DFT results

HSE06-D3(BJ)//r²SCAN+rVV10 predicts that a neutral S atom on Si's site in clean Si(001)-2×1, with its top layer of Sb (2.36 nm² cell) (remark: r2SCAN+rVV10 missed its lab check; may include the trapping of the dopant's carrier) has a ΔE(9→4) under a dimer row, negative when favorable of -0.03 eV and a ΔE_seg (L9 → L6), <0 favourable of -0.04 eV.